DFT results

We ran optB88-vdW//rev-vdW-DF2 on the Ru(CH2CHCHCH2)(CO)/Ru(0001) adsorption system (remark: the same calculation in rev-vdW-DF2 missed its lab check) and found that its reaction energy to form it from solid ruthenium and gaseous CH4, H2O and H2 is 4.32 eV.
We ran r²SCAN+rVV10//rev-vdW-DF2 on the CCCH(O)O/Mo(321) adsorption system (remark: the same calculation in rev-vdW-DF2 missed its lab check) and found that its formation energy taking CH4(g), H2O(g) and H2(g) as reference states is 1.82 eV.
When F interstitial in amorphous InGaZnO4 (site where it relaxes to a fluoride ion in charge state -1, F coordinated to two In atoms at 2.21 and 2.32 Å, E_F at the CBM, relative to ½F2) is calculated with HISS (remark: a learned potential made the glass; not checked against measurements; one site in one model), the E_form, charge state -1 is -3.57 eV.
When O vacancy in amorphous In–Ga–Zn–O with a cation ratio In:Ga:Zn of 1:1:2 (mean of 3 O sites, each with 1 In + 2 Zn nearest neighbours, E_F = CBM, against ½O2) is calculated with hybrid DFT (HSE06) (remark: a learned potential made the glass; not checked against measurements; some of its traps are shallow in r2SCAN, and may ionise in a larger cell), the E_form, charge state 0 is 3.14 eV.
We ran optB88-vdW//rev-vdW-DF2 on CH2C(C)CH2 adsorbed on Si-terminated tetragonal MoSi2(112) (remark: the same calculation in rev-vdW-DF2 missed its lab check) and found that its E_f (vs. CH4(g), H2(g)) is 3.75 eV.
When Ir(cyclo[C(CHCH3)CHCHCHCH])(chd) adsorbed on Ir(211) (chd: 1,3-cyclohexadiene) is calculated with rev-vdW-DF2 (remark: this method missed its lab check), the E_form (ref. Ir(s), CH4(g), H2(g)) is 8.82 eV.
When F interstitial in an amorphous Ga-Zn mixed oxide (Ga:Zn = 1:5 by moles of metal) (site where it relaxes to a fluoride ion in charge state -1, F coordinated to two Zn atoms at 1.95 and 2.08 Å, E_F at the CBM, relative to ½F2) is calculated with HISS (remark: a learned potential made the glass; not checked against measurements; one site in one model), the E_form, charge state -1 is -4.40 eV.
When SiHF2 adsorbed on Si-terminated Mo3Si(110) is calculated with optB88-vdW//rev-vdW-DF2 (remark: the same calculation in rev-vdW-DF2 missed its lab check), the formation energy taking HF(g), SiH4(g) and H2(g) as reference states is -3.52 eV.
We ran DFT (r2SCAN) on V_O near the a-SiO2/a-InGaZnO4 interface (with the Fermi level at the a-InGaZnO4 VBM and O2 molecules as reference state, 5.6 Å into a-SiO2 from interface 1, 2 silicon neighbors) (remark: one site in one model; not checked against measurements) and found that its E_form(q = 0) is 5.70 eV.
When the CH3C(C)(CH3)NH2/Rh(111) adsorption system is calculated with optB88-vdW//rev-vdW-DF2 (remark: the same calculation in rev-vdW-DF2 missed its lab check), the formation energy taking CH4(g), NH3(g) and H2(g) as reference states is 2.19 eV.
When CH2CHC* on Si-terminated NiSi2(111) is calculated with RPBE//rev-vdW-DF2 (remark: the same calculation in rev-vdW-DF2 missed its lab check), the E_f (vs. CH4(g), H2(g)) is 4.53 eV.
We ran rev-vdW-DF2 on surface-bound CH on PtSi (011) in the b < a < c axis setting, Si-terminated (remark: this method missed its lab check; the surface itself rearranges) and found that its E_f (vs. CH4(g), H2(g)) is 2.04 eV.
We ran optB88-vdW//rev-vdW-DF2 on the SiH2F adsorbate on a Si/Ti-terminated (131) slab of C54-type TiSi2 (bulk axes a < b < c) (remark: the same calculation in rev-vdW-DF2 missed its lab check) and found that its formation energy taking HF(g), SiH4(g) and H2(g) as reference states is -2.62 eV.
We ran HSE06 (relaxed in HSE06) on the O-site F dopant in amorphous InGaZnO (In/Ga/Zn = 2/2/1) (O site originally coordinated by two Ga (1.87, 1.90 Å) and one In (2.33 Å), Fermi level at the CBM, referenced to ½F2 and ½O2) (remark: a learned potential made the glass; not checked against measurements; one site in one model) and found that its E_form, charge state +1 is -0.81 eV and its E_form, charge state -1 is 1.20 eV.
When CH2CC on the Sc/Si-terminated ScSi(010) surface (c < a < b setting) is calculated with r²SCAN+rVV10//rev-vdW-DF2 (remark: the same calculation in rev-vdW-DF2 missed its lab check), the E_f (vs. CH4(g), H2(g)) is 4.09 eV.
We ran rev-vdW-DF2 on Al(CH3CH(CH2)CH3)(dmap) adsorbed on Al/Ni-terminated NiAl(110) (dmap: 1-dimethylamino-2-propoxide) (remark: this method missed its lab check) and found that its formation energy relative to Al(s), CH4(g), H2O(g), NH3(g) and H2(g) is 3.61 eV.
We ran hybrid DFT (HSE06) on a vacant O site near the interface of the Hf0.5Zr0.5O2/SiO2 stack on the (001) face of Si (2.3 Å into the amorphous SiO2 from interface 3, the second interface of SiO2 with Hf0.5Zr0.5O2, at a site bonded to 2 Si, Fermi level at the VBM of Si, against O2 molecules) (remark: one site in one model; not converged with the cell's size; not checked against measurements) and found that its E_form(q = +1) is 6.66 eV.
We ran RPBE//rev-vdW-DF2 on Mo(NH)I3 on β-Mo2N(001) with both Mo and N atoms in the terminating layer (remark: the same calculation in rev-vdW-DF2 missed its lab check; the program warned about an electronic state; some starts fell apart, so it may be short-lived) and found that its reaction energy to form it from solid molybdenum and gaseous HI, NH3 and H2 is -3.94 eV.
We ran optB88-vdW//rev-vdW-DF2 on the BCl/Cu(111) adsorption system (remark: the same calculation in rev-vdW-DF2 missed its lab check) and found that its formation energy taking BH3(g), HCl(g) and H2(g) as reference states is -1.21 eV.
When V_O near the a-HfO2/a-In3GaZn2O8 interface (with the Fermi level at the a-In3GaZn2O8 VBM and O2 molecules as reference state, 4.4 Å into a-HfO2 from interface 1, 3 hafnium neighbors) is calculated with HISS (remark: one site in one model; the defect moves or rebonds away from this site; not converged with the cell's size; a lower structure may be missing; not checked against measurements), the E_form(q = +2) is -2.80 eV.
We ran hybrid DFT (HSE06) on N on O's site in amorphous In2O3 (at an O site originally bonded to In at 2.15 Å, In at 2.17 Å, In at 2.20 Å, In at 2.33 Å, Fermi level at the conduction band minimum, against ½N2 and ½O2) (remark: a learned potential made the glass; not checked against measurements, and a related check on crystals missed; one site in one model) and found that its E_form, charge state +1 is 5.21 eV and its E_form, charge state -1 is 4.10 eV.